When the complex formed by a nitrogen-on-boron antisite defect and a beryllium atom occupying a boron lattice site in h-BN is calculated with HSE06 (remark: the host may rearrange around N_B(-1)), the E<sub>b</sub> (Fermi level at the conduction band minimum, isolated defects minus complex) is -0.09 eV.
When a tellurium atom occupying an antimony lattice site in Y<sub>3</sub>Au<sub>3</sub>Sb<sub>4</sub> (space group No. 220) (at the chemical potential limit most favorable to the defect) is calculated with r2SCAN with HSE06 band edges (remark: further charges may be stable), the formation energy with the Fermi level at midgap is 0.60 eV.
When Sb on Sn's site in Ba4Sn3O10 (space group I4/mmm) (site 4e at 0 0 0.14) is calculated with DD-RSH-CAM, the (+1/0) thermodynamic transition level above the valence band edge is 4.40 eV and the (+1/0) thermodynamic transition level below the conduction band edge is 0.01 eV.
When a native oxygen interstitial in KLi<sub>4</sub>NbO<sub>5</sub> (space group No. 2) (at the chemical potential limit most favorable to the defect) is calculated with r2SCAN with HSE06 band edges, the formation energy with the Fermi level at midgap is 1.84 eV.
We ran r2SCAN with HSE06 band edges on a vacant fluorine site in SrCuSF (space group No. 129) (at the chemical potential limit most favorable to the defect) and found that its formation energy with the Fermi level at midgap is 1.92 eV.
We ran r²SCAN on the (101) facet of Ca<sub>2</sub>NiN<sub>2</sub> (space group No. 139) (terminated by Ca over N, from the bulk band edges) and found that its IP is 2.39 eV.
When ruthenium in an interstitial position in w-AlN is calculated with r2SCAN with HSE06 band edges, the ZPL energy for hole capture by the +1 charge state is 3.52 eV, the average vibrational quantum for hole capture by a center of charge +1 is 76 meV and the PL FWHM (300 K, hole capture, initial charge +1) is 0.75 eV.
When the (101) facet of SrV(PO<sub>4</sub>)<sub>2</sub> (space group No. 12) (terminated by 2 O over 2 O and P) is calculated with r2SCAN+U, the E − E<sub>VBM</sub> of occupied surface states is 0.14 eV and the isotropic surface stress f (tensile positive) is 2.5 N/m.
We ran r2SCAN with HSE06 band edges on Sn on As's site in AgSnO(AsO4) (space group C2/c) (remark: further charges may be stable) and found that its (0/-1) thermodynamic transition level above the valence band edge is 1.24 eV and its (0/-1) thermodynamic transition level below the conduction band edge is 1.06 eV.
We ran r2SCAN+rVV10 on Nb<sub>2</sub>SiSe<sub>4</sub> (space group No. 14) and found that its layer thickness between outermost atomic planes is 3.40 Å, its relaxation strain of the exfoliated layer is 0.0 %, its basal spacing of the crystal is 6.53 Å and its minimum interatomic separation between neighbouring layers is 3.64 Å.
We ran r²SCAN on the (10-10) facet of BaZn<sub>3</sub>(BO<sub>3</sub>)<sub>2</sub>F<sub>2</sub> (space group No. 147) (terminated by a half layer of BaZn over O, from the bulk band edges) and found that its CBM depth below vacuum is 2.08 eV.
When a vacant sulfur site in BiInTeS<sub>2</sub> (space group No. 11) (at (0.9, 0.25, 0.57) on a 2e lattice site) is calculated with r2SCAN+rVV10 with HSE06 band edges (remark: further charges may be stable), the (+2/0) thermodynamic transition level above the valence band edge is 1.15 eV and the (+2/0) thermodynamic transition level below the conduction band edge is 0.46 eV.
We ran r²SCAN on a dilute Mo solute in B2 NiAl (remark: it replaces Ni) and found that its enthalpy of solution at saturation is 1.24 eV and its ΔV on adding the solute is 8.3 Å³ per solute atom.
When a chlorine atom occupying an oxygen lattice site in Zr<sub>3</sub>O<sub>3</sub>N<sub>2</sub> (space group No. 63) (8f (0, 0.04, 0.12), growth conditions giving the lowest defect formation energy) is calculated with r2SCAN with HSE06 band edges, the formation energy with the Fermi level at midgap is 0.93 eV.
In the lab, RuO2 (tetragonal, P42/mnm) shows a work function of 5.2 eV. We ran r²SCAN on the (111) facet of pyrite-type RuO<sub>2</sub> (terminated by 3 O over O) and found that its work function Φ is 5.67 eV.
We ran r2SCAN+rVV10 on a learned potential's paths on sulfur diffusing interstitially in ottemannite Sn<sub>2</sub>S<sub>3</sub> (path: the easiest) and found that its migration energy ΔE<sub>m</sub> is 0.49 eV.
We ran DD-RSH-CAM on a native calcium interstitial in SrCaSn (space group No. 62) (remark: further charges may be stable) and found that its (+2/+1) thermodynamic transition level above the valence band edge is 0.58 eV, its (+2/+1) thermodynamic transition level below the conduction band edge is 0.03 eV, its (+1/0) thermodynamic transition level above the valence band edge is 0.61 eV and its (+1/0) thermodynamic transition level below the conduction band edge is 0.00 eV.
When a vacant boron site in α-B<sub>6</sub>O (18h site at (0.16, 0.84, 0.14)) is calculated with r2SCAN with HSE06 band edges, the (+1/0) thermodynamic transition level above the valence band edge is 0.45 eV, the (+1/0) thermodynamic transition level below the conduction band edge is 2.36 eV, the (0/-1) thermodynamic transition level above the valence band edge is 1.47 eV and the (0/-1) thermodynamic transition level below the conduction band edge is 1.34 eV.
We ran DD-RSH-CAM on a carbon-on-sulfur antisite defect in Al<sub>2</sub>CS (space group No. 122) (remark: further charges may be stable) and found that its (+4/+2) thermodynamic transition level above the valence band edge is 0.52 eV, its (+4/+2) thermodynamic transition level below the conduction band edge is 2.39 eV, its (+2/-1) thermodynamic transition level above the valence band edge is 1.14 eV, its (+2/-1) thermodynamic transition level below the conduction band edge is 1.77 eV, its (-1/-2) thermodynamic transition level above the valence band edge is 1.72 eV and its (-1/-2) thermodynamic transition level below the conduction band edge is 1.19 eV.
We ran r2SCAN with HSE06 band edges on a fluorine atom occupying a sulfur lattice site in CuZn<sub>2</sub>AlS<sub>4</sub> (space group No. 121) (at the chemical potential limit most favorable to the defect) and found that its E<sub>form</sub> at the VBM (q = +1) is 0.55 eV and its E<sub>form</sub> at the VBM (q = -1) is 4.70 eV.
When N vacancy in BeCN2 (space group I-4m2) is calculated with HSE06, the (+1/0) thermodynamic transition level above the valence band edge is 3.52 eV, the (+1/0) thermodynamic transition level below the conduction band edge is 1.49 eV, the (0/-2) thermodynamic transition level above the valence band edge is 3.72 eV, the (0/-2) thermodynamic transition level below the conduction band edge is 1.28 eV, the (-2/-3) thermodynamic transition level above the valence band edge is 4.89 eV and the (-2/-3) thermodynamic transition level below the conduction band edge is 0.12 eV.
When AgZn<sub>2</sub>GaO<sub>4</sub> (space group No. 121) is calculated with r2SCAN with HSE06 band edges, the p-type limit of E<sub>F</sub> − E<sub>V</sub> is 1.28 eV and the n-type doping limit (E<sub>CBM</sub> − E<sub>F</sub>) is -0.23 eV.
We ran r2SCAN+rVV10 on the (100) facet of InGeS<sub>3</sub> (space group No. 12) (terminated by S over S and InGe, from the bulk band edges) and found that its IP is 5.82 eV.
We ran r2SCAN+rVV10 with HSE06 band edges on a vacant selenium site in HgZn<sub>2</sub>Se<sub>3</sub> (space group No. 9) (Wyckoff position 4a (0.14, 0.09, 0.4)) and found that its (+2/0) thermodynamic transition level above the valence band edge is 0.53 eV and its (+2/0) thermodynamic transition level below the conduction band edge is 0.91 eV.
When the (10-12) surface of CoTiWO6 (space group P-31c) (ending in 2 O over 2 O and TiW, from the bulk band edges) is calculated with r2SCAN+U, the CBM depth below vacuum is 4.29 eV.
When a random alloy of Cd<sub>0.979</sub>Sr<sub>0.021</sub>S (space group No. 186) is calculated with r2SCAN+rVV10, the mixing energy is 6.4 meV atom⁻¹, the alloy interaction parameter is 0.626 eV per shared site, the calculated density is 4.74 g/cm³ and the unit-cell volume increase over the Vegard value is 0.0 %.
When a mercury-on-silver antisite defect in AgCuHgSiSe<sub>4</sub> (space group No. 82) (at the chemical potential limit most favorable to the defect) is calculated with r2SCAN with HSE06 band edges (remark: further charges may be stable), the formation energy with the Fermi level at midgap is -0.07 eV.
We ran r²SCAN on the (001) surface of AgRh(SO4)2 (space group C2/m) (ending in half a plane of Ag over O, from the bulk band edges) and found that its IP is 5.56 eV.
We ran r²SCAN on the (100) surface of Ca2Au3GaAl4 (space group P-4m2) (ending in CaAu2Al2 over CaAuGaAl2 and, on the other side, ending in CaAuGaAl2 over CaAu2Al2) and found that its average surface energy is 1.07 J m⁻² and its mean direction-averaged surface stress (tensile positive) is 1.0 N/m.
We ran r²SCAN on the (11-20) facet of millerite (NiS) (terminated by S over Ni) and found that its specific surface energy is 0.69 J m⁻².
We ran r²SCAN on the (102) surface of HoBi2O4Cl (space group P4/mmm) (ending in O over O and Bi) and found that its surface relaxation Δz of the outer O atoms (relative to the slab center, outward positive) is -0.24 Å.
When a random alloy of CdTe<sub>0.371</sub>S<sub>0.629</sub> (space group No. 216) is calculated with r2SCAN+rVV10, the mean Cd–Te NN distance is 2.80 Å and the mean Cd–S NN distance is 2.55 Å.